HSE06 run on IrCa2B (R3m), Ga-on-B substitution, 1 in 13 finished: electronic density of states near the Fermi level (within about 0.4 eV) = 0.431 states/eV per atom
PBEsol run on Cu6PdPt (P4/mmm) finished: electronic density of states near the Fermi level (within about 0.4 eV) = 0.439 states/eV per atom
LDA run on Y4Mg5Ca (P4/mmm), neutral missing Y atom (8-fold site), 40-atom cell finished: electronic density of states near the Fermi level (within about 0.4 eV) = 1.001 states/eV per atom
PBEsol run on ScYCS (R3m) finished: electronic density of states near the Fermi level (within about 0.4 eV) = 0.134 states/eV per atom
HSE06 run on Sc2CuSi3 (Fmmm) finished: electronic density of states near the Fermi level (within about 0.4 eV) = 0.258 states/eV per atom
GAM run on RuB2 (Pmmn), Pt substituting for Ru, 1 in 8 finished: electronic density of states near the Fermi level (within about 0.4 eV) = 0.380 states/eV per atom
LDA run on RhFe7 (Im-3m), neutral Fe-on-Rh antisite defect, 32-atom cell finished: electronic density of states near the Fermi level (within about 0.4 eV) = 1.016 states/eV per atom, DOS spin polarization near E_F = 15.08 %, total spin magnetic moment of the cell = 72.03 μB, maximum spin magnetic moment on a single atom = 2.467 μB
PBEsol run on W2B (I4/mcm), Al substituting for B, 1 in 8 finished: electronic density of states near the Fermi level (within about 0.4 eV) = 0.556 states/eV per atom
HSE06 run on Pd5Ca6 (C2/m), Cu-on-Pd substitution (site 1 of 3), 1 in 15 finished: electronic density of states near the Fermi level (within about 0.4 eV) = 0.338 states/eV per atom
r2SCAN run on Sc4SbTe3S (Cm) finished: electronic density of states near the Fermi level (within about 0.4 eV) = 0.330 states/eV per atom, alloy formation enthalpy from the C2/m parent compounds Sc4SbTe4 and Sc4SbS4 = 21.11 meV per atom
r²SCAN+rVV10 run on NiRu6Ta5 (Immm) finished: electronic density of states near the Fermi level (within about 0.4 eV) = 0.616 states/eV per atom
mBEEF run on BiIn5 (R32), neutral O at an interstitial site, 24-atom cell (remark: doubtful: the cells may differ in a second way, such as a distortion that only some of them made, so their differences needn't come from the stated change) finished: electronic density of states near the Fermi level (within about 0.4 eV) = 0.443 states/eV per atom